DFT results

Compound  System  Method  Remark  Mean magnitude of the ¹¹⁵In quadrupolar coupling constant C_Q over 36 sites where that atom is In [MHz]  Smallest absolute ¹¹⁵In quadrupole coupling constant C_Q among 36 sites where the atom is In [MHz]  Unsigned quadrupolar coupling C_Q of the ¹¹⁵In nucleus, greatest value among 36 sites where the species is In [MHz]  SD (1σ) of abs(C_Q) for ¹¹⁵In over 36 In sites [MHz]  11-site mean of the magnitude of C_Q = eQV_zz/h for In-115 bound to 3 O [MHz]  16-site mean of the magnitude of C_Q = eQV_zz/h for In-115 bound to 4 O [MHz]
glassy InGaZnO4  metal with a share of the trapped electrons at an O vacancy holding one H (charge -1; with two electrons trapped on metals)  LAK on r2SCAN geometries  such values missed their lab check, which had only other elements; a learned potential made the glass; some sites may ionize in a larger cell; some sites aren't minima in HSE06; some sites include a lasting rearrangement of the glass; most sites are probably less stable than at charge +1  294  82  526  101  348  268